First-principles data

CaRh2Si2 (I4/mmm)
functional: r2SCAN, from the optical spectrum
plasma frequency ωp of the free electrons: 4.61 eV

CrB-type scandium monosilicide
functional: r2SCAN+rVV10, from the optical spectrum
plasma frequency ωp of the free electrons: 4.03 eV

Na₄RhH₄ (I4/m)
functional: r2SCAN+rVV10, from the optical spectrum
plasma frequency ωp of the free electrons: 3.40 eV

Zr2S (P-3m1)
functional: r2SCAN+rVV10, from the optical spectrum
plasma frequency ωp of the free electrons: 3.09 eV

Ca₂Pt₂Ga (C2/c)
functional: r2SCAN, from the optical spectrum
plasma frequency ωp of the free electrons: 2.57 eV

BaHg₂CdZn (P4/nmm)
functional: r2SCAN, from the optical spectrum
plasma frequency ωp of the free electrons: 4.85 eV

BaMgSnBi (I4/mmm)
functional: r2SCAN+rVV10, from the optical spectrum
plasma frequency ωp of the free electrons: 3.92 eV

Li₅Pt₄Bi₄ (P4̄3m)
functional: r2SCAN+rVV10, from the optical spectrum
plasma frequency ωp of the free electrons: 6.04 eV

YNiAlSi (Cmcm)
functional: r2SCAN, from the optical spectrum
plasma frequency ωp of the free electrons: 4.92 eV

KNi₂Se₂ (I4/mmm)
functional: r2SCAN+rVV10, from the optical spectrum
plasma frequency ωp of the free electrons: 2.56 eV

KTlGe (P42/mmc)
functional: r2SCAN+rVV10, from the optical spectrum
plasma frequency ωp of the free electrons: 6.41 eV

Pd6Tl2B (Fm-3m), wavelength: 633, thickness: 10
functional: PBEsol, from the optical spectrum
plasma frequency ωp of the free electrons: 4.04 eV

MgPdIn (Pnma)
functional: r2SCAN, from the optical spectrum
plasma frequency ωp of the free electrons: 5.86 eV

LiCaHg (P6̄m2), wavelength: 633, thickness: 10
functional: PBEsol, from the optical spectrum
plasma frequency ωp of the free electrons: 5.28 eV

Y₂SeI₂ (P3̄m1)
functional: r2SCAN+rVV10, from the optical spectrum
plasma frequency ωp of the free electrons: 2.04 eV

SrRu₂Sn₂ (I4/mmm), wavelength: 633, thickness: 10
functional: PBEsol, from the optical spectrum
plasma frequency ωp of the free electrons: 2.36 eV

Mg5Hg4Sb (P4/mmm), wavelength: 633, thickness: 10
functional: PBEsol, from the optical spectrum
plasma frequency ωp of the free electrons: 8.42 eV

SrCaPd₂P₂ (P6̄m2)
functional: r2SCAN, from the optical spectrum
plasma frequency ωp of the free electrons: 5.11 eV

SiSb (P4/nmm), wavelength: 633, thickness: 10
functional: PBEsol, from the optical spectrum
plasma frequency ωp of the free electrons: 8.98 eV